Compound	Space group	Case	Functional	HSE06-calculated single-axis √⟨u²⟩ of Ti at T = 0 K [Å]	HSE06-calculated single-axis √⟨u²⟩ of Ti at T = 298 K [Å]
Li2TiO3	C2/m	element: Ti	harmonic phonons in HSE06 (as a correction to r2SCAN's)	0.0426	0.08